Computed values

r2SCAN+rVV10 run on stepped Si(001)-(2×1) with rebonded SB steps, H-terminated except at the reaction site, reaction Ga(C2H5)3(g) → Ga(C2H5)2* + C2H5* (dissociative adsorption) at two neighbouring rebonded atoms at a step's foot (bare Si and bare Si), 4.73 nm² simulation cell finished: Ga–Si distance for the bond formed in the reaction, in the product = 2.40 Å, C–Si distance for the bond formed in the reaction, in the product = 1.90 Å
r²SCAN run on amorphous multicomponent oxide with In, Ga and Zn cations in a mole ratio of 1:3:6, Zn atom (bonded to 4 O; 2.75 Å from the defect) at an O vacancy holding two H (charge +2; as one H on metal and a hydroxyl; the missing O was bonded to 1 Ga and 3 Zn; nearest metals Ga at 1.8 Å, Zn at 2.1 Å, Zn at 2.3 Å, Zn at 2.8 Å and Zn at 3.3 Å) (remark: not checked against measurements; a learned potential made the glass; the structure isn't a minimum in HSE06; without the cell's charged background, about 0.2 eV higher per unit of positive charge; with the core hole its sign may differ) finished: initial-state ΔBE(Zn 1s) vs. the Zn mean in the defect-free film = 0.03 eV, Zn 1s binding energy shift in the initial-state approximation, relative to the same atom without the defect = 0.29 eV